DFT results

With r²SCAN, we obtain for V (space group Im-3m) (no spin) a K0 of 194 GPa. As measured, V (bcc, Im-3m) has a bulk modulus of 155.6 GPa (298 K, derived from single-crystal elastic constants). With r²SCAN, we obtain for Ni3ScO3N (space group Pm-3m) a K0 of 215 GPa. With r²SCAN, we obtain for TiPtAl intermetallic (space group #194) (no spin) a K0 of 175 GPa. Calculations on Pb₂₉O₅₀ (lead oxide) (space group #6) (no spin) with r2SCAN+rVV10 yield a K0 of 29 GPa. Calculations on Ti₃P (titanium phosphide) (space group #223) with r²SCAN yield a K0 of 142 GPa. With r2SCAN+rVV10, we obtain for K2AlF5 (space group P4/mmm) a K0 of 33 GPa. With r²SCAN, we obtain for cubic rhenium trioxide a K0 of 267 GPa. In experiments on it, the bulk modulus is 200 GPa (isothermal, linear PV fit). With r2SCAN+U, we obtain for calcium ferrate(IV) (CaFeO₃) (space group #62) a K0 of 172 GPa. With r²SCAN, we obtain for TiVS₂ (titanium vanadium sulfide) (space group #164) (no spin) a K0 of 156 GPa. Calculations on Nd₂FeOs₃B₄ (neodymium iron osmium boride) (space group #5) with GGA-PBE yield a K0 of 178 GPa. With r²SCAN, we obtain for SrCa₂BiN (strontium calcium bismuth nitride) (space group #123) a K0 of 55 GPa. Calculations on LiTaCo₂H₆ (lithium tantalum cobalt hydride) (space group #47) (no spin) with r²SCAN yield a K0 of 147 GPa.